DFT results

formula  symmetry  functional  shortest Ge–O distance [Å]  shortest Pb–O distance [Å]
PbGe4O9  C2  r2SCAN  1.73  2.46